First-principles data

crystal; space group; theory; remark; result
Sn4GeTe4Se; R3m; r2SCAN+rVV10; -; magnetic moment per atom 0.00 μB per atom
InBiS2; #11; Boltzmann equation in r2SCAN; -; "fraction of the phonon thermal conductivity carried by interband tunneling at 300 K (r2SCAN BTE) 9.41 %; mean fractional phonon linewidth ⟨Γ/ω⟩ at T = 300 K from r²SCAN 3.8 %"
Ga2AlAs3; I-4m2; r2SCAN+rVV10; -; formation enthalpy -0.49 eV per atom
MoFe2Sr3O9; #12; DFT-r2SCAN; -; "largest atomic magnetic moment 3.80 μ_B; magnetization 0.00 T; E(lowest non-FM order) − E(FM) -181 meV per magnetic atom"
orthorhombic ScGdO3; -; r2SCAN with the gap of HSE06, with independent particles; -; "film k at 248 nm 0.00; optical constant n of the film at a wavelength of 248 nm 2.27"
Ba2TeO5; #15; r2SCAN+rVV10, harmonic; -; "ω_min at cell-doubling q-points (r2SCAN, negative if imaginary) -18 1/cm; highest q = 0 phonon frequency from the analytic part of the r2SCAN dynamical matrix 712 1/cm; min ω_opt(Γ) (r2SCAN, < 0 if imaginary) 37 1/cm; r²SCAN maximum phonon frequency ω_max 747 1/cm; r²SCAN minimum phonon frequency (negative if imaginary, otherwise set to 0) -18 1/cm"
BeAu2SiTe4; I-4; r2SCAN+rVV10; -; incompressibility 62 GPa
HgAgSF; #51; DFT-r2SCAN; -; "theoretical density 7.37 g/cc; decomposition energy (negative if stable) 9 meV/atom; E_coh 2.54 eV per atom"
Fe-langasite Fe3Ba3SbSi2O14; -; r2SCAN+U; -; atomic volume 14.5 A^3/atom
L12 LaPd3; Pm-3m; DFT-r2SCAN; -; "λep⟨(ħω)²⟩ 21.5 meV²; logarithmic average phonon frequency ω_log in r2SCAN, including any spin-orbit correction 11.6 meV"
In2RuLi; #225; r2SCAN, for the best-conducting or the mean polarisation; above a zero of ε1 at 3.08 eV that is too damped to count; first plasmon energy Ep (best-conducting or mean polarisation) 11.67 eV
Co5Fe2; #12; phonons alone in PBEsol, with the spins held in order, at 300 K; -; "electron mean free path due to electron-phonon scattering at 300 K 51.2 nm; intrinsic (phonon-limited) resistivity ρ at 300 K 2.87 μΩ cm"
TaZr4C4; #87; DFT-r2SCAN; -; calculated bandgap 0.00 eV
LaGeSe3; #14; r2SCAN+rVV10; -; "lattice thermal conductivity along the a axis at 300 K from the Boltzmann transport equation with r2SCAN 1.20 W/mK; phonon thermal conductivity along b at 300 K from r²SCAN Boltzmann transport calculations 1.47 W/mK; lattice thermal conductivity κL in the c direction at 300 K from the phonon BTE with the r2SCAN functional 1.26 W/mK; cutoff MFP giving half of the total lattice thermal conductivity at 300 K by the BTE with the r2SCAN meta-GGA 21.9 nm; lattice contribution to the thermal conductivity at 300 K (directional average, single isotope per element, r2SCAN + BTE) 1.31 W/mK; Γ_4ph/Γ_total of heat-carrying phonons at 300 K (r2SCAN, BTE) 6.2 %"
Na2MgSnTe4; I-42m; r2SCAN+rVV10; -; "theoretical density 4.75 g/cc; decomposition energy (negative if stable) 12 meV/atom; E_coh 2.96 eV per atom"
Ca2BN; #62; DFT-r2SCAN; -; atomic volume 19.1 A^3/atom